Simulation summary

| Crystal | Symmetry | Case | Functional | Remark | Result |
|---|---|---|---|---|---|
| AlN | - | boron-zirconium pair (BAl–ZrAl), charge 0, spin 1/2, about C1 symmetry, nucleus: Al with 4 N at 1.89 to 1.91 Å, 5.31 Å from the atom with the most spin | DD-PBE0 on HSE06 geometries | the sign means little, as η is near 1 | ²⁷Al CQ -1.31 MHz |
| alpha-Al2O3 | R-3c | chlorine-silicon pair (ClO–SiAl), charge -1, spin 1/2, about C1 symmetry, nucleus: Al with 6 O at 1.87 to 2.21 Å, 2.48 Å from the atom with the most spin | hybrid DFT (HSE06) | - | ²⁷Al CQ 0.78 MHz; ηQ 0.74; spin-up minus spin-down electron count in the atom's Voronoi cell 0.049 electrons; site-projected net spin of s character (PAW sphere) 0.010 electrons; l = 1 component of the spin population in the atom's PAW sphere 0.011 electrons; atomic d spin population ρd (PAW sphere) 0.005 electrons |